Simulation summary

| Compound | Space group | Functional | Volume [Å³/atom] |
|---|---|---|---|
| cubic YZr3N4 | #221 | DFT (r2SCAN) | 12.6 |
| cubic Pd7As | #225 | DFT (r2SCAN) | 15.0 |
| triclinic MnH2I5 | #1 | r2SCAN+U+rVV10 | 30.9 |
| ZnV3O(PO4)3 | P21/m | r2SCAN+U | 11.7 |
| monoclinic Ba2CuZnMn2F14 | #15 | r2SCAN+U | 13.1 |
| monoclinic Ba8ZnGa2 | #12 | DFT (r2SCAN) | 43.9 |
| Zr6CoRh2 | Amm2 | DFT (r2SCAN) | 19.4 |
| tetragonal Sr2MgPd4Bi3 | #115 | r2SCAN+rVV10 | 24.1 |
| La2TiRh4As3 | P-4m2 | DFT (r2SCAN) | 18.5 |
| orthorhombic K8Bi2Po | #71 | r2SCAN+rVV10 | 41.3 |
| monoclinic CeAg3I2Br6 | #12 | r2SCAN+rVV10 | 30.5 |
| orthorhombic La2Pd8P | #38 | DFT (r2SCAN) | 18.5 |